formula & space group & method & nearest neighbours (Ni–Cu) [Å] & nearest neighbours (Cu–Cu) [Å] & nearest neighbours (La–Cu) [Å] \\
\hline
rhombohedral La-Ni-Cu compound LaNiCu₂ & R3m & r2SCAN & 2.42 & 2.45 & 2.84 \\